When a free-standing 2D crystal of W2Mo2SeS3Te4 is calculated with PBE, the ΔE_mix vs. isostructural 2D WMoS2Te2 and 2D WMoSe2Te2 is -1.693 meV/atom.